Computed values

Q: What does r²SCAN give for the (100) surface of AgAl in P4/mmm, #123 (12.8 Å thick layer)?
A: The specific surface energy is 0.99 J/m2.

Task: estimate the GGA-PBEsol result for the (010) surface of Ba₂AuN₂ in C2/c, #15 (6.4 Å thick layer).
Answer: specific surface energy 0.55 J/m2

Task: estimate the GGA-PBEsol result for the (101̄0) surface of Hf₃IrAu₂Al₃ in P6̄2m, #189 (17.3 Å thick layer).
Answer: specific surface energy 2.07 J/m2

Q: What does GGA-PBEsol give for the (010) surface of Li₂NbO₃ in C2/m, #12 (13.2 Å thick layer)?
A: The specific surface energy is 1.72 J/m2.

Task: estimate the SevenNet-0 (machine-learned potential) result for the (112̄0) surface of Mn₂Co₂SiGe in P6̄m2, #187 (6.0 Å thick layer).
Answer: specific surface energy 1.74 J/m2

Q: What does N12 give for the (110) surface of Rb₃As₂ in C2/c, #15 (6.3 Å thick layer) (remark: doubtful: it includes the strain energy of another functional's geometry)?
A: The specific surface energy is 0.08 J/m2.

Q: What does MACE-MPA-0 (machine-learned potential) give for the (100) surface of Ca₂Pt₂In in C2/c, #15 (4.8 Å thick layer)?
A: The specific surface energy is 0.82 J/m2.

Task: estimate the r²SCAN result for the (100) surface of BaMgAsF in P4/nmm (8.7 Å film).
Answer: specific surface energy 0.80 J/m2

Task: estimate the GGA-PBEsol result for the (10-10) surface of ZrNiAl in P-62m (17.8 Å film).
Answer: specific surface energy 2.32 J/m2

Task: estimate the r2SCAN+rVV10 result for the (10-10) surface of ScNi2Sb in P63/mmc (10.9 Å film).
Answer: specific surface energy 2.12 J/m2

Q: What does TPSS give for the (100) surface of CsClF2 in C2/m (12.5 Å film) (remark: doubtful: it includes the strain energy of another functional's geometry)?
A: The specific surface energy is 0.06 J/m2.

Q: What does HSE06 give for the (101̄0) surface of YCuZn in P6̄2m, #189 (12.2 Å thick layer) (remark: doubtful: it includes the strain energy of another functional's geometry)?
A: The specific surface energy is 1.51 J/m2.

Task: estimate the GGA-PBEsol result for the (112̄0) surface of ScAuIn in P6̄m2, #187 (9.3 Å thick layer).
Answer: specific surface energy 1.31 J/m2

Task: estimate the LAK result for the (101̄0) surface of NaSrBi in P6̄2m, #189 (21.6 Å thick layer) (remark: doubtful: it includes the strain energy of another functional's geometry).
Answer: specific surface energy 0.60 J/m2

Task: estimate the r²SCAN result for the (100) surface of MnPt₂Cu₆ in C2/m, #12 (15.8 Å thick layer) (remark: not the ground state).
Answer: specific surface energy 1.86 J/m2

Task: estimate the r2SCAN+SOC result for the (110) surface of Y₂ScZn in P4mm, #99 (9.7 Å thick layer) (remark: doubtful: it includes the strain energy of another functional's geometry).
Answer: specific surface energy 1.07 J/m2